DFT results

compound  system  theory  remark  result
aqueous WO2(OH)-OWO2OH + H3PO4 reaction (W–O cleavage, WO3 cluster model)  2 further explicit waters, etchant at 1 mol/L, a path on which the metal first binds the new group  ωB97M-V/SMD//B3LYP-D4  this method missed its lab check; the change with temperature is unreliable; the metal has fewer neighbors than in many solids, so may react far more easily than its film; the metal may hold too few waters; ωB97M-V's barriers on metals are below measured ones; forms with a further bridge, which can be much lower, were left out  Gibbs free energy barrier at 80 °C (largest rise from the reactants or any preceding minimum, including off-path minima) 37.3 kJ mol⁻¹; per-bond log10 TST rate (rate in s⁻¹) for 1 M etchant at T = 80 °C 7.3; Gibbs free energy barrier at 160 °C (largest rise from the reactants or any preceding minimum, including off-path minima) 38.7 kJ mol⁻¹; per-bond log10 TST rate (rate in s⁻¹) for 1 M etchant at T = 160 °C 8.3
solution-phase Si–Cl scission by H3PO4 (halogen-etched silicon model cluster Si(SiH3)3–Cl, water as solvent)  3 further explicit waters, etchant at 1 mol/L, associative path  ωB97M-V/SMD//B3LYP-D4  this method missed its lab check; the change with temperature is unreliable; rough, as its top isn't a saddle  Gibbs free energy barrier at 80 °C (largest rise from the reactants or any preceding minimum) 64.5 kJ mol⁻¹; per-bond log10 TST rate (rate in s⁻¹) for 1 M etchant at T = 80 °C 3.3; Gibbs free energy barrier at 160 °C (largest rise from the reactants or any preceding minimum) 82.1 kJ mol⁻¹; per-bond log10 TST rate (rate in s⁻¹) for 1 M etchant at T = 160 °C 3.1
Si–Si bond cleavage in the SiGe cluster model Si(OH)3-Si(SiH3)2GeH3 by HF2⁻ in aqueous solution  3 further explicit waters, etchant at 1 mol/L, associative path  ωB97M-V/SMD//B3LYP-D4  this method missed its lab check; the change with temperature is unreliable  Gibbs free energy barrier at 80 °C (largest rise from the reactants or any preceding minimum) 44.9 kJ mol⁻¹; per-bond log10 TST rate (rate in s⁻¹) for 1 M etchant at T = 80 °C 6.2
aqueous oxidation of the Si-Si bond of Si(OH)3-SiH2PH2 (a cluster model of phosphorus-doped silicon) by HO2⁻  3 further explicit waters, etchant at 1 mol/L, multistep oxidation  ωB97M-V/SMD//B3LYP-D4  this method missed its lab check; the change with temperature is unreliable  Gibbs free energy barrier at 80 °C (largest rise from the reactants or any preceding minimum) 44.1 kJ mol⁻¹; per-bond log10 TST rate (rate in s⁻¹) for 1 M etchant at T = 80 °C 6.3
reaction of the F⁻ anion with Si(OH)2F–OSiH3 (model compound for SiO2) that cleaves the Si–O linkage in water  6 further explicit waters, etchant at 1 mol/L, associative path  ωB97M-V/SMD//B3LYP-D4  this method missed its lab check; the change with temperature is unreliable  Gibbs free energy barrier at 80 °C (largest rise from the reactants or any preceding minimum) 68.0 kJ mol⁻¹; per-bond log10 TST rate (rate in s⁻¹) for 1 M etchant at T = 80 °C 2.8
aqueous Ti(OH)2F-OTi(OH)3 + HCl reaction (Ti–O cleavage, TiO2 cluster model)  3 further explicit waters, etchant at 1 mol/L, its parts already together, a path on which the metal first binds the new group  ωB97M-V/SMD//B3LYP-D4  this method missed its lab check; the change with temperature is unreliable; a lower path may exist; the metal has fewer neighbors than in many solids, so may react far more easily than its film; the metal may hold too few waters; ωB97M-V's barriers on metals are below measured ones; forms with a further bridge, which can be much lower, were left out  Gibbs free energy barrier at 80 °C (largest rise from the reactants or any preceding minimum) 41.7 kJ mol⁻¹; log10 of the Eyring rate constant per bond (s⁻¹) at 80 °C and 1 M preassociated etchant 6.7
silicon cluster Si(SiH3)2(OH)-H: Si-H cleavage by aqueous F⁻ with NH4⁺  3 further explicit waters, etchant at 1 mol/L, its parts already together, associative path  ωB97M-V/SMD//B3LYP-D4  this method missed its lab check; the change with temperature is unreliable  Gibbs free energy barrier at 80 °C (largest rise from the reactants or any preceding minimum) 81.3 kJ mol⁻¹; log10 of the Eyring rate constant per bond (s⁻¹) at 80 °C and 1 M preassociated etchant 0.8
the aqueous cleavage of the Si-Ge bond of SiH(OH)2-GeH3 (a cluster model of SiGe) by NH2O⁻  3 further explicit waters, etchant at 1 mol/L, associative path  ωB97M-V/SMD//B3LYP-D4  this method missed its lab check; the change with temperature is unreliable; ωB97M-V's barriers for Ge and SiGe are far above those from measured etch rates  Gibbs free energy barrier at 80 °C (largest rise from the reactants or any preceding minimum) 43.5 kJ mol⁻¹; per-bond log10 TST rate (rate in s⁻¹) for 1 M etchant at T = 80 °C 6.4
aqueous-phase oxidation of InCl2(H2O)-PH2 (a model cluster for InP) with Br2 at the In-P bond  3 further explicit waters, etchant at 1 mol/L, multistep oxidation  ωB97M-V/SMD//B3LYP-D4  this method missed its lab check; the change with temperature is unreliable; rough, as its top isn't a saddle; the metal has fewer neighbors than in many solids, so may react far more easily than its film; the metal may hold too few waters; ωB97M-V's barriers on metals are below measured ones  Gibbs free energy barrier at 80 °C (largest rise from the reactants or any preceding minimum) 29.1 kJ mol⁻¹; per-bond log10 TST rate (rate in s⁻¹) for 1 M etchant at T = 80 °C 8.6
aqueous cleavage of the Si-O bond of Si(OH)3-OB(OH)3⁻ (a cluster model of borosilicate glass) by F⁻ with NH4⁺  3 further explicit waters, etchant at 1 mol/L, its parts already together, associative path  ωB97M-V/SMD//B3LYP-D4  this method missed its lab check; the change with temperature is unreliable  Gibbs free energy barrier at 80 °C (largest rise from the reactants or any preceding minimum) 56.6 kJ mol⁻¹; log10 of the Eyring rate constant per bond (s⁻¹) at 80 °C and 1 M preassociated etchant 4.5
NH3-promoted Si–N hydrolysis of the silicon nitride model cluster Si(NH2)(OH)2-N(SiH3)2 in water  3 further explicit waters, etchant at 1 mol/L, associative path  ωB97M-V/SMD//B3LYP-D4  this method missed its lab check; the change with temperature is unreliable; ωB97M-V's Si-N barriers are far below those from measured etch rates  Gibbs free energy barrier at 80 °C (largest rise from the reactants or any preceding minimum) 81.7 kJ mol⁻¹; per-bond log10 TST rate (rate in s⁻¹) for 1 M etchant at T = 80 °C 0.8